Calculated properties

## Ag2CuSn [Pmn21], at 5 GPa
PW91 results
DOS near E_F (about ±0.2 eV): 0.243 states/eV per atom

## Fe3PtNi2 [P4/mmm], on the lattice of Fe3PtPd2
LAK results
DOS near E_F (about ±0.2 eV): 0.766 states/eV per atom
degree of spin polarisation around E_F: -64.86 %
largest on-site spin moment: 3.351 Bohr magnetons

## TiGaSb [Fdd2]
PBEsol results
DOS near E_F (about ±0.2 eV): 0.385 states/eV per atom

## TaSiC2 [P3m1]
PW91 results
DOS near E_F (about ±0.2 eV): 0.500 states/eV per atom
average v_F: 3.222 10⁵ m/s

## Ti5CN4 [R-3m], -3% biaxial strain in the (11-20) plane
LDA results
DOS near E_F (about ±0.2 eV): 0.352 states/eV per atom

## MnCoNi6 [P4/mmm]
LDA results
DOS near E_F (about ±0.2 eV): 1.313 states/eV per atom
degree of spin polarisation around E_F: -57.35 %
largest on-site spin moment: 3.135 Bohr magnetons

## tetragonal zirconium dihydride, at 12 GPa
PBEsol results
DOS near E_F (about ±0.2 eV): 0.155 states/eV per atom
orientationally averaged unscreened plasma frequency: 4.057 eV
free-carrier plasma energy in the ab plane: 3.985 eV
free-carrier plasma energy in the c direction: 4.199 eV
directionally averaged resistivity–mean free path product: 18.77 10⁻¹⁶ Ω m²
(ρλ)_ab: 19.45 10⁻¹⁶ Ω m²

## Ti2PtNiSi4 [Pm]
LDA results
DOS near E_F (about ±0.2 eV): 0.324 states/eV per atom

## Ni4Sn3Si [Pm], +1.5% biaxial strain in the (010) plane
rSCAN results
DOS near E_F (about ±0.2 eV): 0.314 states/eV per atom

## Ag3Hg3Sn2 [Pmm2]
PBE results
DOS near E_F (about ±0.2 eV): 0.407 states/eV per atom

## BiSbTe3 [Immm]
r2SCAN results
DOS near E_F (about ±0.2 eV): 0.628 states/eV per atom

## TaVP2 [P4/mmm]
PBEsol results
remark: not the ground state
DOS near E_F (about ±0.2 eV): 0.936 states/eV per atom
average v_F: 3.856 10⁵ m/s
degree of spin polarisation around E_F: 28.90 %
largest on-site spin moment: 0.843 Bohr magnetons

## Ni (nickel) [Fm-3m]
WC results
DOS near E_F (about ±0.2 eV): 1.628 states/eV per atom
average v_F: 2.942 10⁵ m/s
degree of spin polarisation around E_F: -79.38 %
Voigt–Reuss–Hill shear modulus: 94.06 GPa
aggregate Young's modulus Y (VRH): 245.9 GPa
elastic constant C11: 284.6 GPa
experimental value: shear modulus = 76 GPa (typical value), Young's modulus = 214 GPa (cold drawn), C11 = 246.5 GPa (cubic, single crystal, 298 K)

## LiPd2Sn [Fm-3m]
rev-vdW-DF2 results
DOS near E_F (about ±0.2 eV): 0.422 states/eV per atom
average v_F: 8.282 10⁵ m/s
Voigt–Reuss–Hill shear modulus: 17.59 GPa
aggregate Young's modulus Y (VRH): 49.97 GPa
elastic constant C11: 106.8 GPa
elastic constant C12: 103.5 GPa

## AgGaSSe, sheet, on the lattice of InGaSSe
MS2 results
DOS near E_F (about ±0.2 eV): 0.716 states/eV per atom

## IrCu [P-6m2], +0.75% biaxial strain in the (0001) plane
PBE results
DOS near E_F (about ±0.2 eV): 1.275 states/eV per atom
average v_F: 2.823 10⁵ m/s
strain energy E_s: 1.943 meV atom⁻¹

## LaIr3B2 [P6/mmm]
PBE results
remark: doubtful
DOS near E_F (about ±0.2 eV): 0.379 states/eV per atom

## Ti3Zr3C4 [P3m1]
LDA results
DOS near E_F (about ±0.2 eV): 0.266 states/eV per atom

## CsCdSb [P4/nmm]
PBEsol results
DOS near E_F (about ±0.2 eV): 0.103 states/eV per atom
Voigt–Reuss–Hill shear modulus: 10.40 GPa
aggregate Young's modulus Y (VRH): 26.44 GPa
elastic constant C11: 41.58 GPa
elastic constant C12: 9.38 GPa
elastic constant C13: 12.05 GPa

## NiPd [R-3m]
PBEsol results
DOS near E_F (about ±0.2 eV): 1.595 states/eV per atom
average v_F: 2.950 10⁵ m/s
degree of spin polarisation around E_F: -77.15 %
largest on-site spin moment: 0.834 Bohr magnetons

## delta-Al3Pd2
BLYP results
DOS near E_F (about ±0.2 eV): 0.230 states/eV per atom

## AuMg [P63/mmc]
LDA results
DOS near E_F (about ±0.2 eV): 0.285 states/eV per atom
average v_F: 10.24 10⁵ m/s

## AgSn [R-3m]
revPBE results
DOS near E_F (about ±0.2 eV): 0.327 states/eV per atom

## TaAs (tantalum arsenide) [P63mc]
SCAN results
DOS near E_F (about ±0.2 eV): 1.051 states/eV per atom
average v_F: 4.636 10⁵ m/s